First-principles data

A-type La2O3, Cr at the La position, charge -1, spin 2, about C1 symmetry, nucleus: La with 7 O at 2.34 to 2.96 Å, 3.98 Å from the atom with the most spin
functional: PBEsol on HSE06 geometries
remark: hardly checked against measurements for such a metal; the isotropic part lacks core polarization
¹³⁹La isotropic hyperfine coupling constant: 3.46 MHz
¹³⁹La dipolar hyperfine term A_dip (A∥ = A_iso + 2A_dip): 0.23 MHz